Simulation summary

Chevrel-phase Mo6S8Y (space group R-3); r2SCAN; one-dimensional r.m.s. amplitude of vibration of yttrium atoms at 0 K: 0.067 Å; one-dimensional r.m.s. amplitude of vibration of molybdenum atoms at 0 K: 0.032 Å; one-dimensional r.m.s. amplitude of vibration of sulfur atoms at 0 K: 0.047 Å
potassium tetrafluoridobromate(III) (space group I4/mcm), conduction electrons; HSE06 + SOC; S at carrier concentration 1e+18 cm⁻³ and T = 900 K: -688 μV K⁻¹; S at carrier concentration 1e+19 cm⁻³ and T = 900 K: -490 μV K⁻¹; S at carrier concentration 1e+20 cm⁻³ and T = 900 K: -296 μV K⁻¹; S at carrier concentration 1e+21 cm⁻³ and T = 900 K: -123 μV K⁻¹
Hf2N2Se (space group P6_3/mmc); r2SCAN; first-neighbor distance r(Hf–N): 2.13 Å; first-neighbor distance r(Hf–Se): 2.89 Å
Ba3Cu2K2S10Sb2 (space group C2/m), conduction electrons; HSE06 + SOC; S at carrier concentration 1e+18 cm⁻³ and T = 300 K: -525 μV K⁻¹; S at carrier concentration 1e+19 cm⁻³ and T = 300 K: -329 μV K⁻¹; S at carrier concentration 1e+20 cm⁻³ and T = 300 K: -151 μV K⁻¹; S at carrier concentration 1e+21 cm⁻³ and T = 300 K: -46 μV K⁻¹
ScCrO4 (space group Fddd); r2SCAN+U; average phonon frequency: 381 cm-1; Debye temp. (from avg. phonon frequency): 732 K; largest frequency gap in the phonon band structure: 301 cm-1; zero-point vibrational energy: 70.9 meV/atom; constant-volume specific heat capacity at 298 K: 0.695 J/g·K
titanium monoboride (space group Pnma), T = 300 K; r2SCAN (remark: metallic, and in good metals electrons carry most of the heat; the lattice part leaves out scattering by electrons, so may be too high); Wiedemann–Franz electronic thermal conductivity at 300 K: 46 W/mK; lattice thermal conductivity: 77 W/mK; lattice contribution to thermal conductivity in the isotopically pure limit: 85 W/mK; lattice thermal conductivity at a grain size of 100 nm: 26 W/mK; lattice thermal diffusivity (D_lat): 28 mm²/s; constant-volume volumetric heat capacity ρc_v: 2.75 MJ/(m³ K); anharmonic phonon linewidth as a percentage of phonon frequency (weighted by heat capacity): 0.35 [lab value: TiB (Pnma): thermal conductivity 19.5 W/(m K) (ceramic, nanostructured, hot-pressed)]
zinc pyrosulfate (space group P-1); r2SCAN; one-dimensional r.m.s. amplitude of vibration of zinc atoms at 298 K: 0.099 Å; one-dimensional r.m.s. amplitude of vibration of sulfur atoms at 298 K: 0.093 Å; one-dimensional r.m.s. amplitude of vibration of oxygen atoms at 298 K: 0.121 Å
Mg2N4SrW (space group Pmn2_1); r2SCAN; one-dimensional r.m.s. amplitude of vibration of strontium atoms at 298 K: 0.090 Å; one-dimensional r.m.s. amplitude of vibration of magnesium atoms at 298 K: 0.081 Å; one-dimensional r.m.s. amplitude of vibration of tungsten atoms at 298 K: 0.061 Å; one-dimensional r.m.s. amplitude of vibration of nitrogen atoms at 298 K: 0.084 Å
LiInMo2O8 (space group C2/c); HSE06; electronic contribution to the dielectric constant: 4.35; optical refractive index: 2.09; double refraction: 0.114; below-gap reflectance: 0.124; electronic dipole polarizability: 17.3 Å³ per formula unit
NiS4V2 (space group C2/m); r2SCAN; magnetization M: 0.29 Bohr magnetons per atom
molybdenum dinitride (space group P6_3/mmc); HSE06 + SOC; intrinsic σ/τ at 900 K: 0.0017 ×10¹⁸ per Ω m s
ordered Ba0.25Ca0.75Se (space group P4/mmm); r2SCAN+rVV10; constant-volume specific heat capacity at 298 K: 0.335 J/g·K
cobaltous bromide (space group P-3m1); r2SCAN+U+rVV10; maximum phonon frequency: 222 cm-1; maximum longitudinal phonon frequency at the Gamma point: 216 cm-1; average phonon frequency: 130 cm-1; Debye temp. (from avg. phonon frequency): 250 K; largest frequency gap in the phonon band structure: 7 cm-1; zero-point vibrational energy: 24.3 meV/atom
BiInSe5Sr2 (space group Cmc2_1); r2SCAN+rVV10; spontaneous polarisation: 27.3 μC/cm2; ferroelectric switching barrier (upper bound): 119 meV/atom; upper bound on the polar well depth: 119 meV/atom; upper bound on the ideal switching field: 63.8 MV/cm; energy difference ΔE (non-polar reference minus polar structure): 119 meV/atom
CuScOS (space group P4/nmm); r2SCAN; mean vibrational wavenumber of the Cu sublattice: 106 cm-1; mean vibrational wavenumber of the Sc sublattice: 240 cm-1; mean vibrational wavenumber of the O sublattice: 462 cm-1; mean vibrational wavenumber of the S sublattice: 221 cm-1
CuF2Sr2Te2 (space group P-4m2), T = 300 K; r2SCAN; frequency below which phonons contribute 50% of κ_L in 100 nm grains: 49 cm-1; frequency below which phonons contribute 90% of κ_L in 100 nm grains: 153 cm-1